First-principles data

When Pt substituting for Mg in Mg2VO4 (Fd-3m) (1 in 8) is calculated with M06-SX, the total spin magnetic moment of the cell is 4 Bohr magnetons and the largest local magnetic moment (spin contribution) is 1.010 Bohr magnetons.